Calculated properties

Q: What does HSE06 give for W substituting for Mo (site 3 of 3) in Nb6Mo5Ge (space group C2/m) (1 in 10)?
A: The substitution energy is 0.28 eV.